{"compound": "Mg2Pd9V", "space_group": "P4/mmm, No. 123", "method": "r²SCAN", "average volume of magnesium atoms by Bader partitioning [Å³]": 5.4, "average volume of vanadium atoms by Bader partitioning [Å³]": 9.9, "average volume of palladium atoms by Bader partitioning [Å³]": 17.6}